DFT results

HISS run on interstitial H near the interface of Al2O3 on cation-terminated In0.5Ga0.5As(001), 7.3 Å into the In0.5Ga0.5As from interface 1, the upper cation-terminated (001) face of In0.5Ga0.5As against Al2O3, bonded to 1 As at charge +1, bonded to 1 Ga at charge -1 (remark: one site in one model; shallow levels aren't counted) finished: stable charge state across the In0.5Ga0.5As band gap = 1 e